Simulation summary

* delta-TiN, substitutional Gd impurity at the Ti site, 1 in 16: DFT (PBEsol) DOS near EF (about ±0.4 eV) 0.389 states/eV per atom, spin polarization around the Fermi energy -0.54 %, net μ_spin per cell 6.811 μ_B, highest spin moment of any atom 6.602 μ_B
* Ti3ZnN (Cmcm): DFT-LDA DOS near EF (about ±0.4 eV) 0.740 states/eV per atom
* CoAgCu6 (P4/mmm), neutral antisite Co on the Ag sublattice, 32-atom cell: r2SCAN meta-GGA DOS near EF (about ±0.4 eV) 0.379 states/eV per atom, spin polarization around the Fermi energy -24.51 %, net μ_spin per cell 8.589 μ_B, highest spin moment of any atom 1.865 μ_B
* TaNi4P2 (P42/mnm): GAM DOS near EF (about ±0.4 eV) 0.644 states/eV per atom
* YSc5S6 (C2/m): r2SCAN meta-GGA DOS near EF (about ±0.4 eV) 0.521 states/eV per atom
* Sc3GaN (Pm-3m): r2SCAN+SOC DOS near EF (about ±0.4 eV) 0.424 states/eV per atom
* Ca3LaAl8 (R3m), neutral vacant Al site (site 4 of 4), 48-atom cell: r2SCAN-L DOS near EF (about ±0.4 eV) 0.513 states/eV per atom
* A15 V3Pd, substitutional Au impurity at the Pd site, 1 in 8: HSE06 hybrid DFT DOS near EF (about ±0.4 eV) 0.897 states/eV per atom